## CoNiSi2 (space group R3), dilute As solute
r2SCAN results
heat of solution of As: 1.38 eV
heat of solution of As at saturation: 1.55 eV
change of volume by one atom of As: 4.1 Å³
excess of the heat at saturation over that from the element: 0.17 eV